| formula | system | functional | remark | result |
|---|---|---|---|---|
| AlN(0001), with three F for every four top Al atoms | Cl atom (bonded to Al, and to Al of the surface; Cl-Al 2.39 Å, Cl-surface Al 2.24 Å) of intact adsorbed AlCl3, coverage 1.00 per nm² | r²SCAN ΔSCF on r²SCAN+rVV10 geometries | its lab check passed, but had no case like this; the slab has an unscreened polarization field; partly dissociated, with a bond stretched by over 18%; the slab's own field lowers the top's lines by roughly 0.55 eV against the substrate's; at best metastable, as a reacted form is lower; a bond of the surface opens | BE(Cl 2p3/2) relative to E_vac of the surface prior to adsorption (single-line experimental calibration) 205.69 eV |
| bare (100)-oriented germanium surface with asymmetric dimers in a primitive (2×2) pattern | Cl atom (bonded to Ti, and to Ge of the surface) of intact adsorbed TiCl4, adsorbate coverage of 0.78 per nm² | r²SCAN ΔSCF on r²SCAN+rVV10 geometries | its lab check passed, but had no case like this | BE(Cl 2p3/2) relative to E_vac of the surface prior to adsorption (single-line experimental calibration) 203.81 eV |
| adsorbate-free Ta(110) | Cl atom (bonded to 3 Ta of the surface; one of 2 alike) of the adsorbed product of the step SiH2Cl* → SiH2* + Cl* (earlier: SiH2Cl2 dissociates at its bond to Cl), adsorbate coverage of 0.81 per nm² | r²SCAN ΔSCF on r²SCAN+rVV10 geometries | its lab check passed, but had no case like this; the product may have lower forms | Cl 2p3/2 binding energy (referenced to the Fermi level, calibrated to one measured line) 199.72 eV |
| bare β-Si3N4(10-10) | Cl atom (bonded to Si of the surface) of reacted HCl (split into Cl (on Si) and H (on N)), coverage 0.76 per nm² | PBEsol ΔSCF on r²SCAN+rVV10 geometries | its lab check passed, but had no case like this; other products may be lower | BE(Cl 2p3/2) relative to E_vac of the surface prior to adsorption (single-line experimental calibration) 205.43 eV |